formula; symmetry; method; result
PtCu₂CsCl₈; R3̄, No. 148; r2SCAN+rVV10; volume 25 Å³/atom
CoFe₂CrP₂; Pmc2₁, No. 26; r2SCAN meta-GGA; states at the Fermi level 0.43 per eV per atom
RhCaLiH₆; F4̄3m, No. 216; r2SCAN meta-GGA; formation energy -0.6 eV/atom
InV₈Ta₃; P3m1, No. 156; r2SCAN meta-GGA; "shear modulus 57.7 GPa; Young's modulus 157 GPa; Poisson ratio 0.36; density 9.75 g/cm³; hydrostatic bulk modulus 185 GPa; universal anisotropy index 0.05"
PtAuZn4; C2/m; r2SCAN meta-GGA; states at Fermi level with spin-orbit coupling 0.30 per eV per atom
Y₃BC₃; P4/mmm, No. 123; r2SCAN meta-GGA; "unscreened plasma energy of free electrons 2.02 eV; least unscreened plasma energy over polarisations 1.93 eV; lowest plasmon 13.64 eV; interband onset 0.64 eV; sunlight absorbed by an opaque piece 67 %; daylight through a 10 nm film 49 %"
GaLiCl₄; P2₁/c, No. 14; r2SCAN meta-GGA; "elastic constant (C44) 6.2 GPa; elastic constant (C55) 8.0 GPa; elastic constant (C66) 5.3 GPa; elastic constant (C15) 2.0 GPa; elastic constant (C25) -0.9 GPa; elastic constant (C35) -0.1 GPa"
PtCaSb; Pnma, No. 62; r2SCAN meta-GGA; states at the Fermi level 0.42 per eV per atom
OsGaO₄; I4₁md, No. 109; r2SCAN meta-GGA; "electrons per atom (filled shells, O 2p) 4.9; band centre from the Fermi level (filled shells, O 2p) -4.62 eV"
NiFe₆Ge₆; Immm, No. 71; r2SCAN meta-GGA; theoretical band gap 0.0 eV
MoK₂Br₄F₂; Fmmm, No. 69; r2SCAN+U+rVV10; "mean Bader charge (K) 0.86 e; mean Bader charge (Mo) 2.09 e; mean Bader charge (Br) -0.60 e; mean Bader charge (F) -0.70 e"
UMn₂K₃Se₆; C2/m, No. 12; r2SCAN+rVV10; "sizes of spin moments (with spin-orbit coupling, Mn) 4.44 μB; sizes of spin moments (with spin-orbit coupling, U) 1.39 μB; net spin moment (with spin-orbit coupling) 10.94 μB per formula unit"
Al₃Ni₂Nd; P6/mmm, No. 191; r2SCAN meta-GGA; "interband ε2 (0.5 eV) 40; interband ε2 (0.75 eV) 18; interband ε2 (1 eV) 15; interband ε2 (1.25 eV) 14; interband ε2 (1.5 eV) 14; interband ε2 (2 eV) 14"
In₆AuSr₂; P3̄m1, No. 164; r2SCAN meta-GGA; "permittivity at 633 nm (ε1) -12; permittivity at 633 nm (ε2) 16"
In₂Au₂Y; Pmmn, No. 59; r2SCAN meta-GGA; "reflectance (450 nm) 55 %; reflectance (550 nm) 66 %; reflectance (633 nm) 65 %; reflectance (650 nm) 65 %"
Rh₃Co₃CaAs₄; P6̄m2, No. 187; r2SCAN meta-GGA; "electrons per atom (filled shells, Co 3d) 7.9; band centre from the Fermi level (filled shells, Co 3d) -2.09 eV; electrons per atom (filled shells, Rh 4d) 8.4; band centre from the Fermi level (filled shells, Rh 4d) -3.00 eV; electrons per atom (filled shells, As 4s) 1.6; band centre from the Fermi level (filled shells, As 4s) -12.24 eV"